At the r2SCAN+rVV10 level, Y3NTe3 (P21/c) shows a volumetric mass density of 5.60 g cm⁻³, an energy relative to competing phases of -3 meV/atom and an E_coh per atom of 5.41 eV atom⁻¹. At the DFT (r2SCAN) level, tetragonal SnTeZr (P4/nmm) shows a volumetric mass density of 7.60 g cm⁻³, an energy relative to competing phases of -31 meV/atom, an E_coh per atom of 4.50 eV atom⁻¹ and an electronic DOS g(EF) of 0.22 per eV per atom. Experiment gives it a density of 7.826 g/cm³ (tetragonal, calculated from X-ray cell). At the DFT (r2SCAN) level, orthorhombic AcSi (Pnma) shows a volumetric mass density of 7.35 g cm⁻³ and an E_coh per atom of 4.73 eV atom⁻¹. At the DFT (r2SCAN) level, orthorhombic PtSiTi (Pnma) shows a volumetric mass density of 10.17 g cm⁻³, an energy relative to competing phases of -128 meV/atom, an E_coh per atom of 6.08 eV atom⁻¹ and an electronic DOS g(EF) of 0.14 per eV per atom. At the DFT (r2SCAN) level, trigonal Al3Pd2Ti (P-3m1) shows a volumetric mass density of 6.29 g cm⁻³, an energy relative to competing phases of 96 meV/atom, an E_coh per atom of 4.62 eV atom⁻¹ and an electronic DOS g(EF) of 0.37 per eV per atom. At the r2SCAN+rVV10 level, monoclinic BiInTe (P21/m) shows a volumetric mass density of 7.36 g cm⁻³, an energy relative to competing phases of 8 meV/atom and an E_coh per atom of 2.86 eV atom⁻¹. At the DFT (r2SCAN) level, tetragonal CoZn3 (I4/mmm) shows a volumetric mass density of 8.32 g cm⁻³, an energy relative to competing phases of 33 meV/atom, an E_coh per atom of 2.30 eV atom⁻¹ and an electronic DOS g(EF) of 0.14 per eV per atom. At the DFT (r2SCAN) level, orthorhombic ordered Ba0.5Sr0.5Y2O4 (Pmc21) shows a volumetric mass density of 5.56 g cm⁻³, an energy relative to competing phases of 4 meV/atom and an E_coh per atom of 6.68 eV atom⁻¹.